First-principles data

Task: estimate the r2SCAN+U+rVV10 result for Pb2CuCl6 [No. 14].
Answer: occupied Cl 3p band center relative to the valence band maximum -1.81 eV

Task: estimate the r2SCAN+U+rVV10 result for CuN4H12I4 [No. 12].
Answer: principal EFG component Vzz at the Cu site -9.01 ×10²¹ V/m², EFG asymmetry parameter η at the Cu site 0.06, Cu quadrupolar coupling magnitude 47.9 MHz, highest NQR transition frequency for Cu 24.0 MHz, principal EFG component Vzz at the N site -4.70 ×10²¹ V/m² and EFG asymmetry parameter η at the N site 0.04

Q: What does r2SCAN give for Sc3Ga5O12 [No. 230]?
A: The O quadrupolar coupling magnitude is 2.58 MHz and the highest NQR transition frequency for O is 0.730 MHz.

Q: What does r2SCAN give for YScCF2 [No. 156]?
A: The occupation n_2p per F atom is 5.6 and the occupied F 2p band center relative to the valence band maximum is -6.55 eV.

Q: What does r2SCAN give for PaPdSi [No. 156]?
A: The formation enthalpy is -0.75 eV per atom.

Q: What does r2SCAN give for CaAg4In8 [No. 139]?
A: The volume per atom is 22.7 A^3/atom.

Task: estimate the r2SCAN+U result for Rb2Ni3F8 [No. 12].
Answer: electron effective mass for density of states calculations 11 m_e, effective density of states at the conduction band edge at 300 K 9.1e+20 cm^-3, separation between the lowest conduction band and the next one of the same spin 0.00 eV, ΔE from CBM to opposite-spin CBM 0.21 eV, effective hole mass 10 m_e and hole DOS effective mass 7.9 m_e

Q: What does r2SCAN give for FeRh15Ir4 [No. 123]?
A: The occupation n_3d per Fe atom is 6.4, the occupied Fe 3d band center relative to the Fermi level is -3.67 eV, the occupation n_4d per Rh atom is 8.2, the occupied Rh 4d band center relative to the Fermi level is -3.20 eV, the occupation n_5d per Ir atom is 7.8 and the occupied Ir 5d band center relative to the Fermi level is -3.57 eV.

Q: What does r2SCAN give for SrLa2Ru [No. 160]?
A: The magnetization is 0.013 T.

Task: estimate the r2SCAN shifted to the HSE06 gap with spin–orbit coupling result for Pb2MgWO6 [Fm-3m].
Answer: direct absorption onset at α = 10 μm⁻¹ 4.14 eV, direct absorption coefficient at 589 nm 0.00 per μm and photovoltaic efficiency limit of a 0.5 μm film from direct optical transitions 0.7 %

Q: What does r2SCAN give for La4Ni2Pd5 [No. 10]?
A: The unscreened Drude plasma frequency ħω_p is 2.77 eV, the lowest principal unscreened plasma frequency is 2.66 eV, the lowest plasmon frequency is 10.54 eV, the solar absorptance at zero transmittance is 48 %, the visible light transmittance of a 10 nm film is 28 % and the width of the energy range where the principal components of Re ε differ in sign is 0.00 eV.

Q: What does r2SCAN+rVV10 give for RbKOsCl6 [No. 149]?
A: The volume per atom is 32.0 A^3/atom.

Task: estimate the r2SCAN+rVV10 result for C3H6BiN9O [No. 14].
Answer: C46 -0.5 GPa

Q: What does r2SCAN give for Zr6SnSb [Amm2]?
A: The volume-normalized absorption cross section of a small nanosphere in water (400–700 nm) is 14 μm²/μm³ and the volume-normalized absorption cross section of a small nanosphere in water (700–1350 nm) is 4.7 μm²/μm³.

Q: What does r2SCAN give for HfTiFe2Co2Al2 [P-4m2]?
A: The C11 is 386 GPa, the C12 is 103 GPa, the C13 is 107 GPa, the C33 is 386 GPa, the C44 is 141 GPa and the C66 is 141 GPa.

Q: What does r2SCAN give for Rb3BiPu2O9 [No. 156]?
A: The magnetization is 0.095 T.

Q: What does r2SCAN give for LaRhPdSnAs [P4/nmm]?
A: The occupation n_4d per Pd atom is 9.3, the occupied Pd 4d band center relative to the Fermi level is -3.16 eV, the occupation n_5s per Sn atom is 1.4, the occupied Sn 5s band center relative to the Fermi level is -7.73 eV, the occupation n_5p per Sn atom is 2.7 and the occupied Sn 5p band center relative to the Fermi level is -2.75 eV.

Q: What does r2SCAN give for NbVCr [No. 74]?
A: The principal EFG component Vzz at the Nb site is 1.28 ×10²¹ V/m², the EFG asymmetry parameter η at the Nb site is 0.79, the Nb quadrupolar coupling magnitude is 9.90 MHz, the highest NQR transition frequency for Nb is 1.56 MHz, the principal EFG component Vzz at the V site is 0.46 ×10²¹ V/m² and the EFG asymmetry parameter η at the V site is 0.98.

Q: What does r2SCAN give for CuAu6Sb [P4/mmm]?
A: The optical dielectric constant (real part, 633 nm) is -13 and the imaginary dielectric function ε2(633 nm) is 13.

Task: estimate the r2SCAN+rVV10 result for GeSbTe [No. 52].
Answer: electron effective mass along [001] 0.27 m_e, electron m* (∥ a) 0.39 m_e and b-axis electron effective mass 0.83 m_e

Q: What does r2SCAN give for LaYNiPt [Amm2]?
A: The L* is 77, the CIELAB red-green coordinate a* is 0.00, the yellowness (b*) is 2 and the C* (CIELAB color) is 2.

Q: What does r2SCAN give for Y2Ni4InSi3 [P-4m2]?
A: The formation enthalpy is -0.71 eV per atom.

Q: What does r2SCAN give for TlCu6O8Br [No. 225]?
A: The occupation n_6s per Tl atom is 0.8, the occupied Tl 6s band center relative to the Fermi level is -5.96 eV, the occupation n_6p per Tl atom is 0.7, the occupied Tl 6p band center relative to the Fermi level is -4.39 eV, the occupation n_3d per Cu atom is 9.2 and the occupied Cu 3d band center relative to the Fermi level is -2.98 eV.

Q: What does r2SCAN+U give for Ba3Hf2VO9 [C2/m]?
A: The B/G is 1.56, the longitudinal elastic wave velocity (vl) is 6.33 km/s, the shear wave velocity is 3.72 km/s, the average elastic wave velocity vm is 4.12 km/s, the Debye temperature (ΘD) is 512 K and the minimum lattice thermal conductivity is 1.3 W/(m·K).